Simulation summary

Fe₂Ru₃Ir₇ (Fmmm) was studied in DFT-r2SCAN, where its dNN(Ir–Ir) equals 2.67 angstrom, its dNN(Ru–Ir) equals 2.67 angstrom and its dNN(Fe–Ir) equals 2.68 angstrom.
NaAgCdSe₂ (P3m1) was studied in r2SCAN+rVV10, where its calculated band gap Eg equals 0.26 eV.
Ag₃SeF (P2₁/c) was studied in DFT-r2SCAN, where its avg. Bader charge (Ag) equals 0.41 e, its avg. Bader charge (Se) equals -0.48 e and its avg. Bader charge (F) equals -0.75 e.
Zr₄Al₃C₆ (P6₃/mmc) was studied in DFT-r2SCAN, where its bulk modulus K equals 209 GPa.
MgInCrO₄ (P4₁22) was studied in r2SCAN+U, where its energy separation to the next valence band of the same spin equals 0.00 eV.
HfRuAl (Cmcm) was studied in DFT-r2SCAN, where its elastic modulus c44 equals 74.8 GPa, its elastic modulus c55 equals 115 GPa and its elastic modulus c66 equals 56.7 GPa.
La6Ru2Au (C2/m) was studied in DFT-r2SCAN, where its elastic modulus c46 equals 0.6 GPa.
SrCaPbBr₆ (P4₂nm) was studied in r2SCAN+rVV10, where its E_form equals -1.88 eV atom⁻¹.
Within DFT-r2SCAN, YbMgCd2 (Fm-3m) is found to have an average Bader volume of Yb of 17.7 Å3, an average Bader volume of Mg of 8.2 Å3 and an average Bader volume of Cd of 33.3 Å3.
Within DFT-r2SCAN, Li2Mg2RhPdZn2 (P-4m2) is found to have a reflectivity at 450 nm of 59 %, a reflectivity at 550 nm of 65 %, a reflectivity at 633 nm of 74 % and a reflectivity at 650 nm of 75 %.
Within DFT-r2SCAN, MgNi2-type ScFe₂ is found to have a rigidity modulus of 61.4 GPa, an E of 156 GPa, a negative ratio of transverse to axial strain of 0.27, a mass density of 5.96 g/cc, a bulk modulus of 115 GPa and an elastic anisotropy index Aᵁ of 0.10.
Within DFT-HSE06, Ba2Gd(BO3)2Cl (P21/m) is found to have a calculated minimum direct energy gap of 5.84 eV.